According to r²SCAN ΔSCF on r²SCAN+rVV10 geometries, a surface Ti atom (bonded to 8 Si, and to 2 F and W of the adsorbate; 0.2 Å above the adsorbate-free surface's top heavy atom) beside intact adsorbed WF6 on bare C54-TiSi2(001) (coverage 0.64 per nm²) (remark: its lab check passed, but had no case like this; the thin slab distorts; the surface is metastable, as it has a lower form; at best metastable, as a reacted form is lower) has an E_B(Ti 2p3/2) − E_B(substrate Ti 2p3/2) of 1.04 eV, an initial-state part of BE(Ti 2p3/2) − BE(substrate Ti 2p3/2) of 1.38 eV and a relaxation contribution to the Ti 2p3/2 chemical shift with respect to the substrate peak of -0.34 eV.
At the RPBE ΔSCF on r²SCAN+rVV10 geometries level, a surface Ti atom (bonded to 5 N, and to N of the adsorbate; 0.2 Å above the adsorbate-free surface's top heavy atom) beside intact adsorbed NH2 on bare TiN(100) (coverage 0.86 per nm²) (remark: its lab check passed, but had no case like this) shows an E_B(Ti 2p3/2) − E_B(substrate Ti 2p3/2) of 0.55 eV.